DFT results

La8As3PS4 (#166), Te_S center (site 2 of 2), substitution level 1/8
functional: PBEsol
D(E) averaged from about 0.4 eV below to about 0.4 eV above E_F: 0.395 states/eV per atom